Computed values

Compound, Symmetry, Functional, Enthalpy of formation [eV per atom], experiment
PbAl2O4, Ama2, r²SCAN, -2.70, -
thorium diboride (ThB2), "P6/mmm, #191", GGA-PBEsol, -0.50, -
gold(I) sulfate (Au2SO4), "C222, #21", GGA-PBE, -0.60, -
CdI2-type palladium ditelluride, -, rev-vdW-DF2, -0.34, "formation enthalpy -75.75 kJ/mol (298.15 K, solution calorimetry)"
AgAlSn2P4, "I-4, #82", r²SCAN+rVV10, -0.19, -
palladium monogermanide (PdGe), "Pm-3m, #221", GGA-PBEsol, -0.30, -
ZrNb3Al2C2, P3m1, GGA-PBEsol, -0.61, -
CsKLi12S7, "P-6, #174", r²SCAN, -1.44, -